Q: What does optB88-vdW//rev-vdW-DF2 give for WCl$_{5}$_ad on the Si-terminated (112) facet of tetragonal WSi$_{2}$ in the presence of 14.5 preadsorbed silicon atoms per nm² (A = 1.24 nm²) (remark: the same calculation in rev-vdW-DF2 missed its lab check on clean surfaces; the search may have missed a lower arrangement of the layer)?
A: The E$_{ads}$ (negative if bound) is -2.93 eV and the adsorption energy penalty vs. the clean surface (positive = weaker binding) is -0.04 eV.

Q: What does PBEsol ΔSCF on r2SCAN+rVV10 geometries give for a Cl atom (in Cl3Si; bonded to Si; one of 2 alike) of reacted SiCl4 (split into Cl3Si (on Cu) and Cl (on Cu)) on pristine copper (111) substrate (1.14 nm⁻² coverage) (remark: not checked against measurements; other products may be lower)?
A: The ΔBE(Cl 2p3/2) vs. Cl bonded to Si in SiCl$_{4}$(g) (adsorbate-free surface work function Φ added) is -2.82 eV.

Q: What does optB88-vdW//r2SCAN+rVV10 give for the reaction N-H* + Ru(tmm)(CO)3 → N-Ru(CO)3(tmm·H)* (Ru(tmm)(CO)3 = tricarbonyl(trimethylenemethane)ruthenium) at a full inhibitor layer of benzotriazole (bound by benzotriazole + NH2* → C6H4N3* + NH3; 3.4 per nm²), less one molecule per cell, on amorphous Si$_{3}$N$_{4}$ with 4.3×10¹⁴ cm⁻² NH$_{2}$ and 4.3×10¹⁴ cm⁻² NH (supercell area of 1.16 nm²) (remark: not checked against measurements; its edge-sharing tetrahedra may be unusually reactive; one patch of a glass that a learned potential made; the slab has a lower form)?
A: The ΔE$_{rxn}$ (separated reactants → adsorbed products) is 0.21 eV.

Task: estimate the ωB97M-V/SMD//B3LYP-D4 result for the aqueous cleavage of the Si-H bond of Si-H on the dimer of a nine-atom cage cut from Si(100) and capped with H (a cluster model of silicon) by water (3 further explicit waters, in pure water, associative path) (remark: this method missed its lab check; the change with temperature is unreliable).
Answer: ΔG‡ at 80 °C (maximum rise in G from the reactants or any prior minimum) 148.3 kJ mol⁻¹, lg(k/s⁻¹) per bond from Eyring theory in pure H2O at 80 °C -9.1, ΔG‡ at 160 °C (maximum rise in G from the reactants or any prior minimum) 162.5 kJ mol⁻¹ and lg(k/s⁻¹) per bond from Eyring theory in pure H2O at 160 °C -6.6

Task: estimate the rev-vdW-DF2 result for CH$_{2}$C(NH)NH$_{2}$* dissociation to CH$_{2}$C(N)NH$_{2}$* + H* on the NiSi(111) surface exposing both Ni and Si (remark: not checked against measurements).
Answer: reaction energy with each species adsorbed separately -0.49 eV

Q: What does DD-PBE0 on HSE06 geometries give for a chromium-on-gallium substitution in ZnGaInO$_{4}$ in P2/m (Ga and Zn ordered in rows, charge +2, spin 1/2, about Cs symmetry, nucleus: O with 1 Cr at 1.76 Å, 1 Ga at 2.02 Å and 1 Zn at 2.12 Å, 1.76 Å from the atom with the most spin, mean of 2 alike)?
A: The ¹⁷O isotropic hyperfine coupling constant is -2.75 MHz, the ¹⁷O anisotropic HFCC A$_{aniso}$ (A∥ = A$_{iso}$ + 2A_aniso) is -11.3 MHz, the ¹⁷O NQCC is 5.92 MHz and the net unpaired spin inside the atomic Voronoi polyhedron is 0.025 electrons.

Task: estimate the transition-state theory on rev-vdW-DF2//r2SCAN+rVV10 (no better than guessing on published processes) result for the initial uptake of MoO2Cl2 after the inhibitor (dimethylamino)trimethylsilane (100 Pa; a layer with a one-molecule gap in each cell wherever it stays) on clean copper (111) versus OH-terminated amorphous HfO$_{2}$ (6.7 OH/nm²) (at 10 Pa precursor) (remark: this method missed its lab check on sticking probabilities; first steps on ideal surfaces, not a film's selectivity; one patch of a glass that a learned potential made; the limits are for a further step that takes 1 s or no time; this approach missed its lab check on selectivity).
Answer: lower limit of the common logarithm of the Cu(111)-to-HfO$_{2}$ uptake-rate ratio at 250 °C -5.4 and upper limit of log10 of the uptake rate on Cu(111) over that on HfO$_{2}$ at 250 °C 0.6

Task: estimate the PBEsol on r2SCAN+rVV10 geometries result for a vacancy of oxygen at the 180-degree domain wall on (010) in polar orthorhombic (Pca21) HfO$_{2}$ (defect of charge +1 at the 3-coordinated O site (0.25, 0.75, 0.25) in paraelectric parent coordinates, one per 53 Å² of wall, tetragonal pattern unreversed, polar layers unshifted, oxygen staying within its cation tetrahedron as the wall advances) (remark: not checked against measurements; a lower form on the path isn't counted; uncorrected for its images' field, which can attract the wall).
Answer: barrier to the wall stepping through the defect in the more favorable direction 0.028 eV, energy barrier for the domain wall to step through the defect in the harder direction 0.028 eV, overall activation energy for the domain wall to cross the defect, easier direction 0.299 eV and overall barrier to wall passage through the defect, higher-barrier direction 0.305 eV

Task: estimate the rev-vdW-DF2 result for the band of the Ge-H stretch of GeH bonded to two Si (one mode per cell) at the reacting site after the step H* + H* → H2(g) (with both atoms from the first of two neighbouring top atoms that aren't dimerised (SiH-H and GeH-H); each site atom also has an outer H) on Si(001)(2×1)-H (simulation cell of 2.4 nm²) (remark: the product may have lower forms).
Answer: harmonic vibrational frequency 1973 cm^-1

Task: estimate the optB88-vdW//rev-vdW-DF2 result for the N(CH$_{3}$)$_{2}$ adsorbate layer on the mixed Mo–Si termination of tetragonal MoSi$_{2}$(110) (A = 1.25 nm²) (remark: not checked against measurements).
Answer: mean formation energy per adsorbate at 0.8 per nm², referenced to CH$_{4}$(g), NH$_{3}$(g) and H$_{2}$(g) 1.00 eV, mean formation energy per adsorbate at 1.6 per nm², referenced to CH$_{4}$(g), NH$_{3}$(g) and H$_{2}$(g) 1.06 eV, mean formation energy per adsorbate at 2.4 per nm², referenced to CH$_{4}$(g), NH$_{3}$(g) and H$_{2}$(g) 1.03 eV, mean formation energy per adsorbate at 3.2 per nm², referenced to CH$_{4}$(g), NH$_{3}$(g) and H$_{2}$(g) 1.04 eV, mean formation energy per adsorbate at 4.0 per nm², referenced to CH$_{4}$(g), NH$_{3}$(g) and H$_{2}$(g) 1.15 eV and mean formation energy per adsorbate at 4.8 per nm², referenced to CH$_{4}$(g), NH$_{3}$(g) and H$_{2}$(g) 1.27 eV

Q: What does r2SCAN with semicore states give for an O atom (bonded to 1 In, 1 Ga and 1 Zn at 1.83 to 2.18 Å) in amorphous In-Ga-Zn oxide (In:Ga:Zn = 4:2:3) (defect-free, quenched sample 3) (remark: such values missed their lab check; a learned potential made the glass)?
A: The NQCC C_Q for ¹⁷O is 3.46 MHz.

Q: What does PBEsol on r2SCAN+rVV10 geometries give for an unsupported (001) nanosheet comprising 6 cationic layers of m-HfO$_{2}$ (P21/c) (2×1 cell, bare, doped with 1 Al for Hf and 1 interstitial H per 53 Å² cell, dopants in the middle layers) (remark: not checked against measurements)?
A: The solution energy E$_{sol}$ of Al from corundum and H$_{2}$O, with release of monoclinic HfO$_{2}$ is 0.820 eV per Al and the magnitude of the doping-induced change in the vacuum-level step is 0.05 eV.

Task: estimate the transition-state theory on r2SCAN+rVV10 result for the reaction Mo(NtBu)2(NMe2)2 → Mo(NtBu)(NMe2)2* + NtBu* (Mo(NtBu)2(NMe2)2 = bis(tert-butylimido)bis(dimethylamido)molybdenum) at a full inhibitor layer of butanal (bound by butanal → C4H7O* + ½ H2; 4.0 per nm²), less one molecule per cell, on clean (110) surface of tungsten (surface cell area 1.48 nm², p = 10 Pa) (remark: not checked against measurements; an unconfirmed saddle; its electronic state is in doubt; with estimated vibrations).
Answer: log10 of the attempt frequency for reaction from the adsorbed state in s⁻¹ at 250 °C 9.2 and base-10 logarithm of the unimolecular rate constant from the adsorbed state in s⁻¹ at 250 °C -10.8

Q: What does ωB97M-V//ωB97X-D3(BJ) give for gaseous Ru(OMe) (name: methoxoruthenium) (remark: not checked against measurements; unsure, as CCSD(T) disagrees; a ground state's spin is unsure)?
A: The adiabatic EA is 0.83 eV and the vertical detachment energy of the anion is 0.91 eV.

Task: estimate the ωB97M-V/SMD//B3LYP-D4 result for aqueous-phase oxidative attack of H$_{2}$O$_{2}$ on the Ge–Ge bond of a GeH(GeH$_{3}$)F-GeH$_{3}$ cluster representing germanium (multistep oxidation in 1 M etchant with 3 extra explicit solvent waters) (remark: this method missed its lab check; ωB97M-V's barriers for Ge and SiGe are far above those from measured etch rates).
Answer: ΔE‡_elec(gas) contribution to ΔG‡ (25 °C) 54.8 kJ mol⁻¹, continuum solvation contribution to ΔG‡ at 25 °C 24.3 kJ mol⁻¹, zero-point vibrational energy (ZPVE) contribution to the Gibbs energy of activation at 25 °C 0.7 kJ mol⁻¹, thermal enthalpy contribution to ΔG‡ at 25 °C 0.7 kJ mol⁻¹ and entropic barrier −TΔS‡ at 25 °C 52.1 kJ mol⁻¹

Task: estimate the PBEsol ΔSCF on r2SCAN+rVV10 geometries result for a surface Al atom (bonded to 6 Ni and Al, and to N of the adsorbate; 0.3 Å above the adsorbate-free surface's top heavy atom; one of 2 alike) beside intact adsorbed Sn(NMe2)4 on bare NiAl(110) (coverage 1.08 per nm²) (remark: its lab check passed, but had no case like this; partly dissociated, with a bond stretched by over 18%; its calibration, in a metal, may not carry over).
Answer: Al 2p3/2 XPS peak position on a Fermi-referenced binding-energy scale calibrated with one measured line 72.67 eV